crystal, symmetry, functional, result
SnAuCu, I4/mmm, r2SCAN meta-GGA, density of electronic states at εF 0.29 per eV per atom
Tl3Co(NO2)6, Fm-3, r2SCAN+U, me* 2.20 m_e
SrCuIn, C2/m, r2SCAN meta-GGA, plasma energy 3.71 eV; root-mean-square Fermi velocity 5.27 ×10⁵ m/s; ρλ 20.6 ×10⁻¹⁶ Ω m²; minimum plasma frequency 2.72 eV; maximum plasma energy ħω_p 4.44 eV; figure of merit ρλ along the optimal transport axis 14.6 ×10⁻¹⁶ Ω m²
Sc2HfRh4Zn, R-3m, r2SCAN meta-GGA, bulk modulus K 169 GPa
YPd5Sn2, Immm, r2SCAN meta-GGA, Pd–Sn nearest-neighbor distance 2.63 Å; Y–Pd nearest-neighbor distance 2.85 Å
SnAg₂Te₃, Cmc2₁, r2SCAN+rVV10, V/N 33.0 Å³/atom
C7H10B2O5, P-1, r2SCAN+rVV10, Bader partial charge averaged over C sites -0.08 e; Bader partial charge averaged over H sites 0.29 e; Bader partial charge averaged over B sites 2.30 e; Bader partial charge averaged over O sites -1.39 e
Cu₂TlNaF₈, I422, r2SCAN+U, Cu–F nearest-neighbor distance 1.90 Å; Tl–F nearest-neighbor distance 2.27 Å; Na–F nearest-neighbor distance 2.36 Å